Computed values

When Te-site N (NTe) in Cd₃TeS₂ (No. 43) is calculated with r²SCAN+rVV10 with HSE06 band edges (remark: further charges may be stable), the unpaired electrons (charge 0) is 1 and the unpaired electrons (charge -1) is 0.00.

We ran r²SCAN+rVV10 with HSE06 band edges on a Sb interstitial (Sbᵢ) in MgSr₂Sb₂ (No. 36) and found that its unpaired electrons (charge +2) is 1, its unpaired electrons (charge +1) is 0.00, its unpaired electrons (charge 0) is 1 and its unpaired electrons (charge -1) is 0.00.

We ran r²SCAN with HSE06 band edges on Mn on In's site in Sr2In2O5 (C2/m) (remark: further charges may be stable) and found that its unpaired electrons (charge +2) is 2, its unpaired electrons (charge +1) is 3 and its unpaired electrons (charge 0) is 4.

When Si on Al's site in Sr5CaAl2O8F2 (Fmm2) is calculated with r²SCAN with HSE06 band edges, the unpaired electrons (charge +1) is 0.00, the unpaired electrons (charge 0) is 1 and the unpaired electrons (charge -1) is 0.00.

We ran r²SCAN+rVV10 with HSE06 band edges on Ge-site As (AsGe) in orthorhombic germanium(IV) sulfide (No. 43) (8a (0, 0, 0)) and found that its unpaired electrons (charge +1) is 0.00, its unpaired electrons (charge 0) is 1 and its unpaired electrons (charge -1) is 0.00.

We ran r²SCAN+rVV10 with HSE06 band edges on a Br-on-Cl antisite (BrCl) in Mg₂BrCl₃ (No. 166) and found that its unpaired electrons (charge +1) is 1 and its unpaired electrons (charge 0) is 0.00.

When Al on Zn's site in ZnWO3F2 (Cmcm) is calculated with r²SCAN with HSE06 band edges (remark: further charges may be stable), the unpaired electrons (charge +1) is 0.00 and the unpaired electrons (charge 0) is 1.

We ran r²SCAN with HSE06 band edges on the Ge vacancy (VGe) in Ca₂Ge₇O₁₆ (No. 117) (crystallographic site 2d, (x, y, z) = (0, 0.5, 0.5)) (remark: further charges may be stable) and found that its unpaired electrons (charge +2) is 0.00, its unpaired electrons (charge +1) is 1, its unpaired electrons (charge 0) is 0.00, its unpaired electrons (charge -2) is 0.00 and its unpaired electrons (charge -4) is 0.00.